First-principles data

- shorted MIM capacitor with a wurtzite Al0.67Sc0.33N(0001) dielectric and Mo(110) electrodes, 8 cation planes thick, ordered alloy with zigzag chains of the rarer cation, bcc Mo strained to fit the film, abrupt single-domain model, with Ta in place of the metal of the electrode's first plane at its top interface: PBEsol on r2SCAN+rVV10 geometries (remark: not checked against measurements; such voltages were far off in lab checks, mostly with the wrong sign) internal bias voltage at zero displacement field (top minus bottom electron barrier height) -0.14 V
- MFM capacitor at V = 0 (film: Pca21 Hf0.5Zr0.5O2 (001), both electrodes: Mo (110)), 8 cation planes thick, ordered alloy, bcc Mo strained to fit the film, abrupt single-domain model, polarization counted from cubic fluorite, with Nb in place of all the outermost cations and 1/2 O added for each outermost cation at its top interface: r2SCAN+rVV10 (remark: not checked against measurements; such voltages were far off in lab checks, mostly with the wrong sign) internal bias voltage at zero displacement field (top minus bottom electron barrier height) 0.39 V
- a shorted capacitor of polar (Pca21) ZrO2 (001) between W(110) electrodes, 8 cation planes thick, bcc W strained to fit the film, abrupt single-domain model, polarization counted from cubic fluorite, with 1/2 O added and 1/2 H added for each outermost cation at its top interface: LDA on r2SCAN+rVV10 geometries (remark: not checked against measurements; such voltages were far off in lab checks, mostly with the wrong sign) internal bias voltage at zero displacement field (top minus bottom electron barrier height) -0.29 V